Simulation summary

At the HSE level, the Vac_P⁰ defect in GaBPAs (R3m) (biaxial ε∥ = -1.2%, (0001) plane in the ordered lattice's basis, cell size 28 atoms, μi at pure-element values) (remark: doubtful: it includes the strain energy of another functional's geometry) shows an E_f of 2.0 eV. According to r²SCAN, the Au_Ca⁰ defect in Ca₂AuGa (P4/mmm) (pure-element reservoirs, 32-atom supercell) has an E_f of 0.3 eV. According to mBEEF, the Al_Y⁰ defect (site 2 of 2) in Y₂Sc₃AlN₆ (Pm) (pure-element reservoirs, 24-atom supercell) (remark: doubtful: it includes the strain energy of another functional's geometry) has an E_f of 1.5 eV. At the r²SCAN level, a neutral Sc vacancy (site 3 of 3) in YSc3In2N6 (C2) (36-atom cell, from the pure elements) shows an E_f of 9.9 eV. According to PET-MAD-S 1.6 (machine-learned potential), a neutral W vacancy (next to 8 W) in VW3 (Fm-3m) (32-atom cell, W-rich) has an E_f of 4.2 eV. At the AM05 level, the Vac_Al⁰ defect (site 1 of 3) in PtAgCuAl₃ (Pmm2) (pure-element reservoirs, 24-atom supercell) (remark: doubtful: it includes the strain energy of another functional's geometry) shows an E_f of 2.6 eV. According to GGA-PBEsol, the Alᵢ⁰ defect in InAl₅Sb₆ (Pm) (pure-element reservoirs, 24-atom supercell) (remark: doubtful) has an E_f of 2.0 eV. According to HSE, the Fe_Ni⁰ defect (next to 4 B, 1 Fe and 10 Ni) in FeNi₃B₂ (C2) (pure-element reservoirs, 36-atom supercell) (remark: doubtful: it includes the strain energy of another functional's geometry) has an E_f of 0.3 eV. At the HSE level, the Vac_Te⁰ defect (next to 3 Pd and 1 Ta) in a sheet of TaPdNiTe₃ (pure-element reservoirs, 36-atom supercell) (remark: doubtful: it includes the strain energy of another functional's geometry) shows an E_f of 1.9 eV. At the optB86b-vdW level, a neutral O vacancy (site 2 of 4) in MgZrNb2O8 (C2) (24-atom cell, from the pure elements) (remark: doubtful: it includes the strain energy of another functional's geometry) shows an E_f of 5.3 eV. At the r²SCAN level, a neutral Sn-on-Ag antisite in AgSn5 (Fmmm) (24-atom cell, Sn-rich) shows an E_f of 1.4 eV. According to GGA-PBEsol, a neutral Co vacancy (site 2 of 5) in Fe5Co5PtNi (Imm2) (24-atom cell, from the pure elements) has an E_f of 1.4 eV. According to SevenNet-0 (machine-learned potential), the Vac_Ca⁰ defect (site 3 of 3) in Ca₅Mg (P4/mmm) (in the calcium-rich limit, using a cell of 24 atoms) has an E_f of 0.5 eV. According to PET-OMat-S (machine-learned potential), the Al_Ge⁰ defect in Co₂AlGe (Fm3̄m) (pure-element reservoirs, 32-atom supercell) has an E_f of -1.2 eV. According to GGA-PBEsol, a neutral Al vacancy in SrAl2Te4 (Cccm) (28-atom cell, from the pure elements) has an E_f of 2.8 eV. According to DFT-LDA, the Rh_Al⁰ defect (site 1 of 2) in RhNiAl₂ (P4/mmm) (pure-element reservoirs, 24-atom supercell) (remark: doubtful: it includes the strain energy of another functional's geometry) has an E_f of 1.8 eV.